gaseous NiF, name: nickel monofluoride by B2GP-PLYP-D3(BJ)//ωB97X-D3(BJ) (remark: not checked against measurements; a ground state's spin is unsure; not a one-electron transition, so may not be a spectrum's first strong band) → anion vertical detachment energy 1.03 eV
gaseous IrO2Cl2, name: dichlorodioxoiridium by B2GP-PLYP-D3(BJ)//ωB97X-D3(BJ) (remark: not checked against measurements; the double hybrid and the other functionals disagree) → anion vertical detachment energy 6.61 eV
gaseous GeMe2I2, name: diiododimethylgermane by B2GP-PLYP-D3(BJ)//ωB97X-D3(BJ) (remark: not checked against measurements; probably a little low, as the bonds to iodine come out too short) → anion vertical detachment energy 2.42 eV
gaseous GeMe3(OCH2CF3), name: trimethyl(2,2,2-trifluoroethoxy)germane by PBE0-D3(BJ)//ωB97X-D3(BJ) (remark: not checked against measurements; the ion is at best metastable) → anion vertical detachment energy 1.43 eV
gaseous CrF5, name: chromium pentafluoride by ωB97M-V//ωB97X-D3(BJ) (remark: not checked against measurements; far from the other functionals) → anion vertical detachment energy 6.25 eV
gaseous SeOBr, name: bromooxoselenium by ωB97M-V//ωB97X-D3(BJ) (remark: not checked against measurements; a ground state's spin is unsure; spin-contaminated) → anion vertical detachment energy 3.97 eV
gaseous InMe2(dmae), name: (2-dimethylaminoethoxo)dimethylindium by r2SCAN-D4//ωB97X-D3(BJ) (remark: not checked against measurements; the ion is at best metastable) → anion vertical detachment energy (the anion is rearranged) 1.59 eV
gaseous NClBr2, name: dibromochloroamine by ωB97M-V//ωB97X-D3(BJ) (remark: not checked against measurements; spin-contaminated) → anion vertical detachment energy 3.32 eV
gaseous IrCp(py), name: (cyclopentadienyl)(pyridine)iridium by ωB97M-V//ωB97X-D3(BJ) (remark: not checked against measurements; the ion is at best metastable) → anion vertical detachment energy (the anion is rearranged) 1.29 eV
gaseous HCOCl, name: formyl chloride by ωB97M-V//ωB97X-D3(BJ) (remark: not checked against measurements; spin-contaminated) → anion vertical detachment energy (the anion is in loosely held pieces) 3.42 eV
gaseous RuCl(NH2), name: amidochlororuthenium by ωB97M-V//ωB97X-D3(BJ) (remark: not checked against measurements; not a one-electron transition, so may not be a spectrum's first strong band) → anion vertical detachment energy 2.02 eV
gaseous FeF, name: iron monofluoride by B2GP-PLYP-D3(BJ)//ωB97X-D3(BJ) (remark: not checked against measurements) → anion vertical detachment energy 1.35 eV
gaseous Zr(MeCp), name: (methylcyclopentadienyl)zirconium by ωB97M-V//ωB97X-D3(BJ) (remark: not checked against measurements; spin-contaminated) → anion vertical detachment energy 0.63 eV
gaseous SnMe3(OCH2CF3), name: trimethyl(2,2,2-trifluoroethoxo)tin by ωB97M-V//ωB97X-D3(BJ) (remark: not checked against measurements; the ion is at best metastable) → anion vertical detachment energy 1.83 eV
gaseous CH2FCl, name: chlorofluoromethane by CCSD(T)//ωB97X-D3(BJ) (remark: not checked against measurements; not a one-electron transition, so may not be a spectrum's first strong band) → anion vertical detachment energy (the anion is in loosely held pieces) 3.91 eV
gaseous Co2(CO)8, name: dicobalt octacarbonyl by r2SCAN-D4//ωB97X-D3(BJ) (remark: not checked against measurements) → anion vertical detachment energy (the anion is rearranged) 2.86 eV
gaseous HNSi, name: iminosilylene by r2SCAN-D4//ωB97X-D3(BJ) (remark: not checked against measurements; more diffuse functions might bind the anion more; the ion is at best metastable) → anion vertical detachment energy 0.40 eV
gaseous SiF3(Me-amd), name: (N,N'-dimethylacetamidinato)trifluorosilane by PBE0-D3(BJ)//ωB97X-D3(BJ) (remark: not checked against measurements; the ion is at best metastable) → anion vertical detachment energy 1.40 eV
gaseous TaOF, name: fluorooxotantalum by r2SCAN-D4//ωB97X-D3(BJ) (remark: not checked against measurements; lacks the spin-orbit correction) → anion vertical detachment energy 1.63 eV
gaseous La(iPrCp), name: (isopropylcyclopentadienyl)lanthanum by PBE0-D3(BJ)//ωB97X-D3(BJ) (remark: not checked against measurements) → anion vertical detachment energy 0.62 eV
gaseous pyrazine by B2GP-PLYP-D3(BJ)//ωB97X-D3(BJ) (remark: not checked against measurements; more diffuse functions might bind the anion more; the ion is at best metastable) → anion vertical detachment energy 0.01 eV
gaseous AuMe3(PMe3), name: trimethyl(trimethylphosphine)gold by PBE0-D3(BJ)//ωB97X-D3(BJ) (remark: not checked against measurements; the ion is at best metastable) → anion vertical detachment energy (the anion is in loosely held pieces) 1.79 eV
gaseous IrCp(CO)(PMe3), name: carbonyl(cyclopentadienyl)(trimethylphosphine)iridium by PBE0-D3(BJ)//ωB97X-D3(BJ) (remark: not checked against measurements; the ion is at best metastable) → anion vertical detachment energy 0.77 eV
gaseous ClCN, name: cyanogen chloride by ωB97M-V//ωB97X-D3(BJ) (remark: not checked against measurements; unsure, as CCSD(T) disagrees) → anion vertical detachment energy 3.98 eV
gaseous IrOBr4, name: tetrabromooxoiridium by CCSD(T)//ωB97X-D3(BJ) (remark: not checked against measurements; spin-contaminated) → anion vertical detachment energy 4.72 eV
gaseous Nb(SH)3, name: tris(sulfanyl)niobium by PBE0-D3(BJ)//ωB97X-D3(BJ) (remark: not checked against measurements) → anion vertical detachment energy (the anion is rearranged) 2.50 eV
gaseous C2HF3, name: trifluoroethylene by ωB97M-V//ωB97X-D3(BJ) (remark: not checked against measurements; the ion is at best metastable) → anion vertical detachment energy 1.17 eV
gaseous WCpH2, name: (cyclopentadienyl)dihydridotungsten by ωB97M-V//ωB97X-D3(BJ) (remark: not checked against measurements) → anion vertical detachment energy 1.06 eV
gaseous Fe(CO)2, name: dicarbonyliron by r2SCAN-D4//ωB97X-D3(BJ) (remark: not checked against measurements; the double hybrid and the other functionals disagree; a ground state's spin is unsure; an electronic state is unsure) → anion vertical detachment energy 0.99 eV
gaseous RhF(NH2), name: amidofluororhodium by PBE0-D3(BJ)//ωB97X-D3(BJ) (remark: not checked against measurements) → anion vertical detachment energy 2.03 eV
gaseous HC3N, name: cyanoacetylene by ωB97M-V//ωB97X-D3(BJ) (remark: not checked against measurements; unsure, as CCSD(T) disagrees) → anion vertical detachment energy 1.28 eV
gaseous HfCl(NH2), name: amidochlorohafnium by B2GP-PLYP-D3(BJ)//ωB97X-D3(BJ) (remark: not checked against measurements) → anion vertical detachment energy 0.85 eV